Simulation summary

When Ti-doped polar orthorhombic Hf0.5Zr0.5O2 (Pca2₁) with Ti on 12.5% of cation sites (lattice-matched to the polar phase's (001) plane under -2% biaxial strain, own minimum-energy orientation, cation disorder from a single Hf14Zr14Ti4O64 SQS) is calculated with r²SCAN (remark: not checked against measurements), the energy relative to the polar o-phase (Pca2_1) film is -10.8 meV per formula unit.
When polar orthorhombic (Pca21) HfO2 with Ti on 12.5% of the cation sites (clamped to the polar phase's (111) plane at 0% biaxial strain, in its own lowest orientation, one quasi-random Hf28Ti4O64 cell) is calculated with r²SCAN+rVV10 (remark: not checked against measurements), the energy relative to the polar o-phase (Pca2_1) film is 0.0 meV per formula unit.
When antipolar orthorhombic Pbca Hf0.5Zr0.5O2 with a gallium cation fraction of 12.5% and a compensating oxygen-vacancy concentration of 3.12% of O sites (lattice-matched to the polar phase's (001) plane under -2% biaxial strain, own minimum-energy orientation, cation disorder from a single Hf14Zr14Ga4O62 SQS) is calculated with r²SCAN+rVV10 (remark: not checked against measurements), the energy relative to the polar o-phase (Pca2_1) film is -5.8 meV per formula unit.
We ran HSE06 on r²SCAN+rVV10 geometries on polar orthorhombic (Pca21) ZrO2 with La on 6.25% of the cation sites and compensating vacancies on 1.56% of the O sites (lattice-matched to the polar phase's (001) plane under -2% biaxial strain, own minimum-energy orientation, cation disorder from a single Zr30La2O63 SQS) (remark: not checked against measurements) and found that its energy relative to the polar o-phase (Pca2_1) film is -21.2 meV per formula unit.
We ran r²SCAN+rVV10 on t-ZrO2:Lu (P42/nmc) with 6.25% Lu on the cation sublattice and 1.56% charge-compensating V_O on the O sublattice (lattice-matched to the polar phase's (001) plane under 0% biaxial strain, own minimum-energy orientation, cation disorder from a single Zr30Lu2O63 SQS) (remark: this method missed its lab check) and found that its energy relative to the polar o-phase (Pca2_1) film is 12.3 meV per formula unit.
When m-phase Hf0.5Zr0.5O2 (P21/c), uncompensated V_O site fraction 1.56% (lattice-matched to the polar phase's (111) plane under +2% biaxial strain, own minimum-energy orientation, cation disorder from a single Hf16Zr16O63 SQS) is calculated with r²SCAN (remark: not checked against measurements), the energy relative to the polar o-phase (Pca2_1) film is -17.4 meV per formula unit.
When polar orthorhombic (Pca21) Hf0.5Zr0.5O2 with Ba on 3.12% of the cation sites and compensating vacancies on 1.56% of the O sites (clamped to the polar phase's (001) plane at -1% biaxial strain, in its own lowest orientation, one quasi-random Zr16Hf15BaO63 cell) is calculated with HSE06 on r²SCAN+rVV10 geometries (remark: not checked against measurements), the energy relative to the polar o-phase (Pca2_1) film is 0.0 meV per formula unit.
We ran r²SCAN on P21/c Hf0.5Zr0.5O2 with 6.25% of the cations replaced by Mg, charge-balanced by O vacancies at 3.12% site concentration (lattice-matched to the polar phase's (001) plane under +2% biaxial strain, own minimum-energy orientation, cation disorder from a single Hf15Zr15Mg2O62 SQS) (remark: not checked against measurements) and found that its energy relative to the polar o-phase (Pca2_1) film is -86.7 meV per formula unit.
We ran r²SCAN+rVV10 on antipolar orthorhombic (Pbca) ZrO2 with La on 6.25% of the cation sites and Ta on 6.25% of the cation sites (clamped to the polar phase's (001) plane at -2% biaxial strain, in its own lowest orientation, one quasi-random Zr28La2Ta2O64 cell) (remark: not checked against measurements) and found that its energy relative to the polar o-phase (Pca2_1) film is -42.4 meV per formula unit.
When t-Hf0.5Zr0.5O2:Er (P42/nmc) with 6.25% Er on the cation sublattice and 1.56% charge-compensating V_O on the O sublattice (lattice-matched to the polar phase's (001) plane under +2% biaxial strain, own minimum-energy orientation, cation disorder from a single Hf15Zr15Er2O63 SQS) is calculated with r²SCAN+rVV10 (remark: this method missed its lab check; the tetragonal cell is distorted, and is tetragonal only on average), the energy relative to the polar o-phase (Pca2_1) film is -14.7 meV per formula unit.
When polar orthorhombic (Pca21) ZrO2 with Ga on 6.25% of the cation sites and compensating vacancies on 1.56% of the O sites (lattice-matched to the polar phase's (001) plane under -3% biaxial strain, own minimum-energy orientation, cation disorder from a single Zr30Ga2O63 SQS) is calculated with HSE06 on r²SCAN+rVV10 geometries (remark: not checked against measurements), the energy relative to the polar o-phase (Pca2_1) film is -54.4 meV per formula unit.
We ran r²SCAN+rVV10 on t-Hf0.5Zr0.5O2:Be (P42/nmc) with 3.12% Be on the cation sublattice and 1.56% charge-compensating V_O on the O sublattice (lattice-matched to the polar phase's (001) plane under +2% biaxial strain, own minimum-energy orientation, cation disorder from a single Zr16Hf15BeO63 SQS) (remark: this method missed its lab check; the tetragonal cell is distorted, and is tetragonal only on average) and found that its energy relative to the polar o-phase (Pca2_1) film is 18.2 meV per formula unit.
We ran LDA on antipolar orthorhombic Pbca ZrO2 with an indium cation fraction of 6.25% and a compensating oxygen-vacancy concentration of 1.56% of O sites (lattice-matched to the polar phase's (001) plane under 0% biaxial strain, own minimum-energy orientation, cation disorder from a single Zr30In2O63 SQS) (remark: not checked against measurements) and found that its energy relative to the polar o-phase (Pca2_1) film is -9.9 meV per formula unit.
We ran HSE06 on r²SCAN+rVV10 geometries on t-Hf0.5Zr0.5O2:Gd (P42/nmc) with 12.5% Gd on the cation sublattice and 3.12% charge-compensating V_O on the O sublattice (lattice-matched to the polar phase's (111) plane under 0% biaxial strain, own minimum-energy orientation, cation disorder from a single Hf14Zr14Gd4O62 SQS) (remark: the same calculation in r2SCAN+rVV10 missed its lab check; the tetragonal cell is distorted, and is tetragonal only on average; nearer to cubic than to tetragonal) and found that its energy relative to the polar o-phase (Pca2_1) film is -16.4 meV per formula unit.
When polar orthorhombic (Pca21) ZrO2 with Y on 12.5% of the cation sites and compensating vacancies on 3.12% of the O sites (lattice-matched to the polar phase's (001) plane under 0% biaxial strain, own minimum-energy orientation, cation disorder from a single Zr28Y4O62 SQS) is calculated with r²SCAN+rVV10 (remark: not checked against measurements; a more distorted form of the stress-free polar phase is lower), the energy relative to the polar o-phase (Pca2_1) film is 0.0 meV per formula unit.
We ran r²SCAN+rVV10 on t-HfO2:Y (P42/nmc) with 6.25% Y on the cation sublattice and 1.56% charge-compensating V_O on the O sublattice (lattice-matched to the polar phase's (111) plane under -2% biaxial strain, own minimum-energy orientation, cation disorder from a single Hf30Y2O63 SQS) (remark: this method missed its lab check; the tetragonal cell is distorted, and is tetragonal only on average) and found that its energy relative to the polar o-phase (Pca2_1) film is 19.3 meV per formula unit.
When antipolar orthorhombic Pbca ZrO2 with a titanium cation fraction of 12.5% (lattice-matched to the polar phase's (111) plane under +2% biaxial strain, own minimum-energy orientation, cation disorder from a single Zr28Ti4O64 SQS) is calculated with r²SCAN+rVV10 (remark: not checked against measurements; the polar phase is strongly distorted), the energy relative to the polar o-phase (Pca2_1) film is 21.1 meV per formula unit.
When antipolar orthorhombic Pbca ZrO2 with an erbium cation fraction of 6.25% and a compensating oxygen-vacancy concentration of 1.56% of O sites (lattice-matched to the polar phase's (111) plane under 0% biaxial strain, own minimum-energy orientation, cation disorder from a single Zr30Er2O63 SQS) is calculated with r²SCAN+rVV10 (remark: not checked against measurements), the energy relative to the polar o-phase (Pca2_1) film is -9.2 meV per formula unit.
We ran r²SCAN on antipolar orthorhombic (Pbca) Hf0.5Zr0.5O2 with Sc on 12.5% of the cation sites and compensating vacancies on 3.12% of the O sites (clamped to the polar phase's (001) plane at +2% biaxial strain, in its own lowest orientation, one quasi-random Hf14Zr14Sc4O62 cell) (remark: not checked against measurements) and found that its energy relative to the polar o-phase (Pca2_1) film is -13.3 meV per formula unit.
We ran r²SCAN on P21/c ZrO2 with 3.12% of the cations replaced by Zn, charge-balanced by O vacancies at 1.56% site concentration (lattice-matched to the polar phase's (001) plane under +2% biaxial strain, own minimum-energy orientation, cation disorder from a single Zr31ZnO63 SQS) (remark: not checked against measurements) and found that its energy relative to the polar o-phase (Pca2_1) film is -79.5 meV per formula unit.